First-principles data

rhombohedral AcRh2Sn (R-3m, No. 166) | DFT (r2SCAN) | resistivity times mean free path along worst axis 29.9 ×10⁻¹⁶ Ω m²
CaRhIn (Pnma) | DFT (r2SCAN) | resistivity times mean free path along worst axis 17.7 ×10⁻¹⁶ Ω m²